Computed values

Task: estimate the PBEsol + defect scattering theory result for N in an interstitial position in Al2Ti (Cmmm) (with the a axis shorter than b) (remark: not checked against measurements).
Answer: direction-averaged residual resistivity per atomic percent in the dilute limit 22.3 μΩ cm per at.%

Q: What does RPBE on rescaled rev-vdW-DF2 geometries give for the IrAl(110) slab with one Ge atom substituted at the Ir site 2.3 Å below its Al/Ir-terminated surface (remark: the same calculation in rev-vdW-DF2 missed its lab check on pure metals)?
A: The E_sub (Ge replacing Ir, solid Ge and Ir as references) is 2.38 eV and the E_seg (vs. equivalent site 4.4 Å deep, negative when this site is preferred) is -0.86 eV.

Q: What does HSE06 give for the complex formed by P replacing Si and N replacing O in low quartz (silicon(IV) oxide) (in its lowest form at each charge) (remark: not checked against measurements)?
A: The formation energy change ΔE_form of the defect in charge state 0 for a -1.5% hydrostatic change in cell volume is -16 meV, the formation energy change ΔE_form of the defect in charge state 0 for a +1.5% hydrostatic change in cell volume is 17 meV, the E_form(ε_biax = -2%) − E_form(ε_biax = 0), (001) plane, q = 0 is -36 meV, the E_form(ε_biax = +2%) − E_form(ε_biax = 0), (001) plane, q = 0 is 39 meV, the E_form(ε = -1%) − E_form(ε = 0), uniaxial σ ∥ [100], q = 0, lowest-energy orientation is -20 meV and the E_form(ε = +1%) − E_form(ε = 0), uniaxial σ ∥ [100], q = 0, lowest-energy orientation is 2 meV.

Q: What does r2SCAN+rVV10 + spin-orbit coupling give for Fe-for-W substitution in a freestanding 2H-phase WSe2 monolayer (remark: such values missed their lab check)?
A: The (+/0) CTL above the VBM is 0.02 eV, the (+/0) CTL below the CBM is 1.39 eV, the absolute (+1/0) transition level (vacuum level = 0) is -5.06 eV, the (0/−) CTL above the VBM is 0.83 eV, the (0/−) CTL below the CBM is 0.58 eV and the absolute (0/-1) transition level (vacuum level = 0) is -4.26 eV.